AlHf2Ge4 (P-4m2, tetragonal), molybdenum substitutional on hafnium, 1 in 8
functional: SevenNet-l3i5 (machine-learned potential)
substitutional energy: 1.07 eV

SrRhGa3 (I4mm), (100) surface, 13.0 Å film
functional: HSE06
work function: 3.51 eV

CrLiRbO4 (P31c, trigonal), neutral vacancy on the chromium sublattice, 42-atom cell, from the pure elements
functional: r²SCAN+rVV10
remark: doubtful: it includes the strain energy of another functional's geometry
formation enthalpy: 14.86 eV

scheelite-type MoSrO4 (I41/a, tetragonal), yttrium substitutional on molybdenum, 25% Y
functional: r²SCAN+D3(BJ)
net magnetic moment of the simulation cell (spin only): 3 μ_B
maximum spin magnetic moment on a single atom: 0.816 μ_B